First-principles data

[transition-state theory on HSE06-D3(BJ)//r2SCAN+rVV10 (no better than guessing on published processes)] clean germanium (100) with p(2×2) buckled dimers versus amorphous SiO2 with OH groups at a density of 4.1 nm⁻², initial uptake of B2H6 with no inhibitor, precursor at 10 Pa (remark: r2SCAN+rVV10 missed its lab check on sticking probabilities; first steps on ideal surfaces, not a film's selectivity; one patch of a glass that a learned potential made; the limits are for a further step that takes 1 s or no time; the slab has a lower form; this approach missed its lab check on selectivity): log10(uptake rate on bare Ge / uptake rate on SiO2) at 400 °C (lower bound) = 1.7, log10(uptake rate on bare Ge / uptake rate on SiO2) at 500 °C (lower bound) = -0.1, log10(uptake rate on bare Ge / uptake rate on SiO2) at 600 °C (lower bound) = -1.5, upper bound on log10 of the ratio of the uptake rate on bare Ge to that on SiO2 at 400 °C = 3.9, upper bound on log10 of the ratio of the uptake rate on bare Ge to that on SiO2 at 500 °C = 3.5, upper bound on log10 of the ratio of the uptake rate on bare Ge to that on SiO2 at 600 °C = 3.2